[RPBE on rescaled r2SCAN geometries] dimolybdenum carbide in Pbcn, no. 60, F at a vacancy trap on the Mo sublattice, F next to 3 Mo and 1 C (remark: not checked against measurements): Eb of interstitial F to the vacancy (no ZPE, Eb > 0 for attraction) = 2.36 eV, energy released when the vacancy captures an interstitial F atom (positive if exothermic, with r²SCAN zero-point correction) = 2.35 eV